Computed values

crystal, system, functional, remark, result
low-density amorphous SiO2, "reaction Si-O + HF → Si-F + H-O of one molecule with one Si-O bond, attack on Si bonded to 4 O, cleaving one typical 1.62 Å bond to O that bridges 2 Si at 129°", r²SCAN+rVV10, this method missed its lab check on reaction energies; the glass is a bond-switching model, ΔEr with respect to the isolated gas molecule and the empty glass host (exothermic if < 0) 0.21 eV
gaseous PdCl(PMe3), name: chloro(trimethylphosphine)palladium, ωB97M-V//ωB97X-D3(BJ), not checked against measurements, EA_adiab 2.15 eV